{"formula": "initially clean Cu(111) surface with H at a coverage of 18.2 × 10¹⁴ cm⁻²", "case": "recoil ejection of Cu from the surface, kick along the outward normal to the Cu atom, which has 9 Cu-Cu and 3 Cu-H bonds to the surface and lies 0.85 Å below the highest atom, 0.66 nm² cell at 0 K, one trajectory after a recoil of 5.688 eV", "xc": "r2SCAN molecular dynamics", "local moment μ_Cu (within atomic spheres, t = 126.15 fs) [Bohr magnetons]": 0.23, "local moment μ_Cu (within atomic spheres, t = 167.95 fs) [Bohr magnetons]": 0.30}